Computed values

TaW3S6Te2 (P3m1)
functional: optB88-vdW
remark: doubtful
density of states within about 0.4 eV of the Fermi level: 0.265 states/eV per atom

orthorhombic MgB2 (Cmmm)
functional: PBEsol
density of states within about 0.4 eV of the Fermi level: 0.226 states/eV per atom

cubic Li4Mg3Bi (Im-3m)
functional: PBE
density of states within about 0.4 eV of the Fermi level: 0.324 states/eV per atom
shear modulus (Hill average): 18.86 GPa
Young's modulus (Hill average): 46.24 GPa
highest zone-centre vibration of the computed cell: 314.5 cm⁻¹
Poisson's ratio (Hill average): 0.226
longitudinal speed of sound in a polycrystal: 4.120 km/s

orthorhombic Si2CGe (Pmm2), neutral Ge self-interstitial (Ge_i), 32-atom cell
functional: rev-vdW-DF2
density of states within about 0.4 eV of the Fermi level: 0.153 states/eV per atom